{"compound": "Pd₇Cu", "space_group": "Fm3̄m", "method": "r2SCAN", "mean Bader basin volume (Pd) [Å³]": 15.0, "mean Bader basin volume (Cu) [Å³]": 11.4}
{"compound": "Y₃Ni₈Pt", "space_group": "R3m", "method": "r2SCAN", "mean Bader basin volume (Y) [Å³]": 13.7, "mean Bader basin volume (Ni) [Å³]": 13.7, "mean Bader basin volume (Pt) [Å³]": 20.8}
{"compound": "AgGa₂Al₉", "space_group": "P4/mmm", "method": "r2SCAN", "mean Bader basin volume (Ag) [Å³]": 21.0, "mean Bader basin volume (Ga) [Å³]": 19.1, "mean Bader basin volume (Al) [Å³]": 15.7}
{"compound": "Zr₁₀Sn₃Bi₃", "space_group": "P6̄2m", "method": "r2SCAN", "mean Bader basin volume (Zr) [Å³]": 18.8, "mean Bader basin volume (Sn) [Å³]": 30.2, "mean Bader basin volume (Bi) [Å³]": 31.2}